Compound	Space group	Functional	Mean interatomic distance between nickel and its 4 nearest neighbouring atoms [Å]
Y2MnNi3Ge4	C222	DFT-PBEsol	2.331